Simulation summary

compound, case, method, remark, shortest edge length of the pseudo-cubic unit cell [Å], intermediate pseudocubic lattice parameter [Å], longest cell edge in the pseudocubic setting [Å]
tetragonal (P42/nmc) ZrO2 with La on 6.25% of the cation sites and compensating vacancies on 1.56% of the O sites, "clamped to the polar phase's (111) plane at -1% biaxial strain, in its own lowest orientation, one quasi-random Zr30La2O63 cell", r2SCAN, "not checked against measurements; the tetragonal cell is distorted, and is tetragonal only on average", 5.131, 5.136, 5.256
tetragonal HfO2 in P42/nmc with non-compensating O vacancies at 1.56% of the O sites, "constrained to polar-phase (111) (ε_biaxial = 0%), own most stable orientation, Hf32O63 per cell", r2SCAN, not checked against measurements, 5.052, 5.053, 5.201
"tetragonal (P42/nmc) phase of Hf0.5Zr0.5O2 doped with Ca on 3.12% of cation sites, with 1.56% of the O sites vacant for charge compensation", "Zr16Hf15CaO63 SQS supercell, one configuration, matched to the polar phase's (001) plane at -1% biaxial strain, own lowest-energy orientation", r²SCAN+rVV10, not checked against measurements, 4.994, 5.093, 5.200
tetragonal (P42/nmc) HfO2 with Al on 12.5% of the cation sites and F on 6.25% of the anion sites, "stress-free, one quasi-random Hf28Al4O60F4 cell", r2SCAN, "not checked against measurements; the tetragonal cell is distorted, and is tetragonal only on average", 5.014, 5.053, 5.219
Sr-doped antipolar orthorhombic Pbca ZrO2 with 3.12% Sr on the cation sites and 1.56% charge-compensating O vacancies on the O sites, "Zr31SrO63 SQS supercell, one configuration, matched to the polar phase's (111) plane at -2% biaxial strain, own lowest-energy orientation", LDA, not checked against measurements, 4.967, 5.025, 5.181
Sr-doped monoclinic HfO2 (P21/c) with Sr on 3.12% of cation sites and charge-compensating vacancies on 1.56% of O sites, "cell and ions relaxed to zero stress, single Hf31SrO63 SQS cell", r2SCAN, not checked against measurements, 5.124, 5.197, 5.305
"ZrO2, tetragonal, S.G. P42/nmc, 12.5% of cation sites occupied by Ti", "Zr28Ti4O64 SQS supercell, one configuration, matched to the polar phase's (111) plane at -2% biaxial strain, own lowest-energy orientation", r2SCAN, "not checked against measurements; the tetragonal cell is distorted, and is tetragonal only on average", 5.058, 5.066, 5.252
"oxygen-deficient monoclinic ZrO2 (P21/c) with Y at a cation fraction of 12.5%, compensating vacancies at 3.12% of the oxygen positions and plane-by-plane dopant filling of contiguous cation planes normal to the polar cell's b axis", "relaxed lattice, Zr28Y4O62 simulation cell", r²SCAN+rVV10, -, 5.177, 5.247, 5.306